Crystal & System & Method & Remark & Result \\
\hline
polar Pca2₁ HfO$_{2}$ containing Nd on 18.8% of cation sites together with compensating O-site vacancies on 4.69% of O sites & fully relaxed, one Hf$_{26}$Nd$_{6}$O$_{61}$ special quasirandom structure (SQS), single-domain, x_1 along the long axis and x_3 along P, with P referenced to fluorite & hybrid DFT (HSE06) & not checked against measurements; the polar phase is strongly distorted & piezoelectric constant d33 -1.1 pm/V; piezoelectric constant d31 -2.8 pm/V; piezoelectric constant d32 -0.5 pm/V; piezoelectric constant d15 0.9 pm/V; piezoelectric constant d24 4.1 pm/V; piezoelectric constant d33,f of a clamped film (along c) -2.05 pm/V \\
w-aluminum nitride & interstitial Ta, atoms exchanged with reservoirs of the pure elements & rev-vdW-DF2 with HSE06 band edges & a lower state may be missing; an unsure finite-size correction; not checked against measurements & formation energy with Fermi level in mid gap 10.11 eV; most stable charge with Fermi level in mid gap 3 e \\